Computed values

- aqueous [Co(NH3)5(H2O)]²⁺, octahedral, quartet: B3LYP-D4/C-PCM with 12 explicit outer waters mean coordination bond length ⟨Co–NH3⟩ 2.185 angstrom, average cobalt–water bond length 2.242 angstrom, number of solute–outer water hydrogen bonds with the solute as donor 7, number of HOH···solute hydrogen bonds from the outer waters 1